Calculated properties

We ran DFT (LDA) on La2Ag2ZnHgGa4 (C222, orthorhombic) (remark: doubtful: it includes the strain energy of another functional's geometry) and found that its energy of mixing ΔE_mix (reference states: LaAgZnGa2 and LaAgHgGa2, both in space group I-4m2) is -3.164 meV atom⁻¹.